ωB97M(2)//PBE0-D3(BJ) run on the gas-phase reaction B(OtBu)3 + H2O → B(OH)(OtBu)2 + tBuOH (remark: not checked against measurements) finished: ΔH(298 K) of reaction = 0.8 kJ mol⁻¹
PBE0-D3(BJ)//ωB97X-D3(BJ) run on gas-phase protolysis Cu(Me-amd) + HCOOH → Cu(HCOO) + HMe-amd, HMe-amd: N,N'-dimethylacetamidine, Me-amd: N,N'-dimethylacetamidinate (remark: the same calculation in ωB97M-V missed its lab check on transition metals' reaction enthalpies) finished: molar reaction enthalpy ΔrH at T = 298 K = -29.5 kJ mol⁻¹
r2SCAN-D4//ωB97X-D3(BJ) run on RhF6 + N2H4 → Rh(NH2NH)F5 + HF (gas-phase protonolysis) (remark: the same calculation in ωB97M-V missed its lab check on transition metals' reaction enthalpies; a species has a lower, rearranged form; a species is a high-lying quartet, not what would really form) finished: molar reaction enthalpy ΔrH at T = 298 K = -220.9 kJ mol⁻¹
ωB97M(2)//PBE0-D3(BJ) run on gas-phase reaction WO2Br2 + H2 → WO2HBr + HBr (remark: not checked against measurements) finished: ΔH(298 K) of reaction = 125.8 kJ mol⁻¹